Task: estimate the PBEsol on HSE06 geometries result for Ru on Al's site in wurtzite AlN [P63mc] (charge -2, spin 3/2, about C3v symmetry, nucleus: Al with 4 N at 1.88 to 1.89 Å, 5.23 Å from the atom with the most spin) (remark: the isotropic part lacks core polarization).
Answer: a$_{iso}$(²⁷Al) 2.76 MHz and ²⁷Al anisotropic hyperfine constant b (A∥ = a + 2b) 0.28 MHz

Q: What does r²SCAN on HSE06 geometries give for a substitutional Ta impurity at the Al site (Ta$_\text{Al}$) in α-Al$_2$O$_3$ [R$\bar{3}$c, No. 167] (charge -3, spin 1/2, about C1 symmetry, nucleus: Al with 4 O at 1.80 to 2.12 Å, 2.67 Å from the atom with the most spin) (remark: this charge is never the stable one; the isotropic part lacks core polarization)?
A: The a$_{iso}$(²⁷Al) is 22.0 MHz and the ²⁷Al anisotropic hyperfine constant b (A∥ = a + 2b) is 8.10 MHz.

Task: estimate the PBEsol on HSE06 geometries result for a substitutional Al impurity at the Hf site next to a substitutional N impurity at the O site (Al$_\text{Hf}$–N$_\text{O}$) in ordered Hf$_{0.5}$Zr$_{0.5}$O$_2$ [Pc, No. 7] (polar orthorhombic phase, Hf and Zr in alternate (001) planes, charge +3, spin 1/2, on the O site with 2 Hf and 1 Zr at a mean 2.11 Å, about C1 symmetry, nucleus: Al with 4 O at 1.79 to 1.89 Å, 1 N at 1.94 Å, 1 Hf at 2.91 Å and 1 Zr at 2.93 Å, part of the defect, 1.94 Å from the atom with the most spin) (remark: the isotropic part lacks core polarization).
Answer: a$_{iso}$(²⁷Al) 39.1 MHz and ²⁷Al anisotropic hyperfine constant b (A∥ = a + 2b) 5.10 MHz